Simulation summary

CoFe2 (C2/m, monoclinic) was studied in hybrid DFT (HSE06), where its net magnetic moment equals 2.62 μB/atom. Within DFT (r2SCAN), BaIrPdO6 (P312) (-0.8% biaxial strain in the (0001) plane) is found to have a net magnetic moment of 0.33 μB/atom. Mg3Mn2HgTe6 (P3m1) was studied in hybrid DFT (HSE06) (remark: not the ground state), where its net magnetic moment equals 0.83 μB/atom. Within DFT (PBEsol), Cu2FeS4Si (I-42m, tetragonal) (remark: not the ground state) is found to have a net magnetic moment of 0.50 μB/atom. MgFePt2 (P4/mmm) (+0.5% biaxial strain in the (001) plane) was studied in r²SCAN+SOC, where its net magnetic moment equals 0.94 μB/atom. AlCoCuNi (Pmmm, orthorhombic) was studied in DFT (PBEsol), where its net magnetic moment equals 0.18 μB/atom. Within LDA+U+SOC, Dy2Ni2Te (P-6m2) is found to have a net magnetic moment of 2.06 μB/atom. Cu2RuBr6 (R-3) was studied in hybrid DFT (HSE06), where its net magnetic moment equals 0.22 μB/atom.